First-principles data

| Compound | Space group | Theory | Result |
|---|---|---|---|
| Mg2Pd5Sb2 | P4/mmm | DFT (r2SCAN) | Im ε_inter at ħω = 0.5 eV 37; Im ε_inter at ħω = 0.75 eV 47; Im ε_inter at ħω = 1 eV 59; Im ε_inter at ħω = 1.25 eV 53; Im ε_inter at ħω = 1.5 eV 33; Im ε_inter at ħω = 2 eV 16 |
| Pb2SmAl3O8 | Pn-3m | r2SCAN shifted to the HSE06 gap | energy at which direct absorption first reaches 10 per micrometre 5.04 eV; α_dir(589 nm) 0.00 per μm; photovoltaic efficiency limit of a 0.5 μm film from direct optical transitions 0.0 % |
| BaLa2BeO5 | P2_1/c | DFT (r2SCAN) | hole effective mass along the b axis 1.5 m0; valence-band hole effective mass at an angle of 7° to the reciprocal axis c* 2.9 m0; effective mass of holes at 7° to the a-axis 4.5 m0 |
| Ba2Pd8As | Amm2 | DFT (r2SCAN) | volume-normalized absorption cross section of a small nanosphere in water (400–700 nm) 19 μm²/μm³; volume-normalized absorption cross section of a small nanosphere in water (700–1350 nm) 5.5 μm²/μm³ |